We ran binary-encounter-Bethe (BEB) theory on G0W0 levels//ωB97X-D3(BJ) on gaseous NbF5(NH3) (name: amminepentafluoroniobium) (remark: not checked against measurements) and found that its total electron-impact ionization cross section Q_ion(15 eV) is 0.119 Å², its total electron-impact ionization cross section Q_ion(20 eV) is 2.07 Å², its total electron-impact ionization cross section Q_ion(30 eV) is 5.99 Å², its total electron-impact ionization cross section Q_ion(50 eV) is 10.2 Å², its total electron-impact ionization cross section Q_ion(70 eV) is 12.0 Å² and its total electron-impact ionization cross section Q_ion(100 eV) is 12.8 Å².